Calculated properties

With PBEsol, we obtain for a thin (100)-oriented layer of Ni$_{2}$Si (thickness of about 8 Å, with substitution of the outermost Ni by Pt) a ⟨d$_{NN}$⟩ of 2.248 Å, a thickness t measured between outermost atomic centres of 7.311 Å and a nearest-neighbor distance between a substituted site and the rest of the film of 2.347 Å. With r2SCAN, we obtain for a neutral iridium-site vacancy in CaNb$_{2}$Ir$_{2}$ (No. 139) (simulation box of 25 atoms) an average outward breathing displacement of the defect's nearest neighbours of -0.145 Å and a maximum displacement of a host atom from its unrelaxed position of 0.166 Å. With PBEsol, we obtain for a neutral lanthanum-site vacancy (9-fold site) in La$_{8}$Ge$_{5}$Sb (No. 82) (28-atom supercell, elemental reference states) an energy of formation of 2.75 eV. Calculations on Mn$_{3}$Co$_{4}$Si (No. 139) with PBEsol+DMFT yield a maximum long-time d-shell magnetic moment in the paramagnetic phase of 3.269 μ_B and a maximum equal-time d-shell moment of 3.486 μ_B. With HSE06, we obtain for BaPd$_{2}$InAl (No. 129) (remark: doubtful: it includes the strain energy of another functional's geometry) an E$_{f}$ of -0.78 eV per atom. With BEEF-vdW, we obtain for a two-dimensional crystal of BiSb$_{2}$GaSe$_{6}$ (No. 8) (2 ML) (remark: doubtful) an IP of 5.75 eV. With LDA, we obtain for Zr$_{5}$Ru$_{4}$Ni(110) (No. 123) (4.5 Å slab) a WF of 3.74 eV. With rVV10, we obtain for a two-dimensional crystal of InGaSe$_{3}$ (No. 36) (1L) an IP of 6.18 eV.